amorphous SiO$_{2}$ film surface with an areal OH density of 4.1/nm², reaction MoOF4 → MoOF3* + F* at a full inhibitor layer of acetic acid (bound by AcOH + OH* → C2H3O2* + H2O; 3.4 per nm²), surface cell area 1.45 nm², p = 10 Pa; transition-state theory on rev-vdW-DF2//r2SCAN+rVV10 (remark: not checked against measurements; one patch of a glass that a learned potential made; the slab has a lower form; with estimated vibrations); log10 of the rate constant of the reaction from the adsorbed state in s⁻¹ (400 °C): 0.8
anatase TiO2 with 1 Si for Ti in 8 formula units, (101) film at +2% biaxial strain, space group Cm, the ideal anatase cell's axes, single domain at 0 K and fixed strain; GGA-PBEsol (remark: the same calculation in r2SCAN+rVV10 missed its lab check; r2SCAN+rVV10 missed a lab check of how strain shifts anatase's soft mode); polarization induced by 1 MV/cm (normal to the film, in the softer sense): 3.20 μC/cm²; energy density stored at 1 MV/cm (normal to the film, in the softer sense): 1.59 J/cm³
gaseous ZrOBr2, name: dibromooxozirconium; ωB97X-D3(BJ); zero-point energy: 0.117 eV
4H-SiC, nitrogen interstitial defect, M$_{tot}$ = 1 μ_B at q = +2, M$_{tot}$ = 0 μ_B at q = +1; DD-r2SCAN; transition level above valence band (+2/+1): 0.25 eV; transition level below conduction band (+2/+1): 3.25 eV